Calculated properties

According to rev-vdW-DF2, Cl-precovered Rh(111) (4.0 Cl per nm²) with adsorbed N<sub>2</sub>H<sub>4</sub> (in-plane cell area 1.01 nm²) has a smallest bond length between N of the adsorbate and Rh of the surface of 2.13 angstrom, an intramolecular N–H bond length of the adsorbed species of 1.03 angstrom and an internal N-N bond length of the adsorbate of 1.47 angstrom.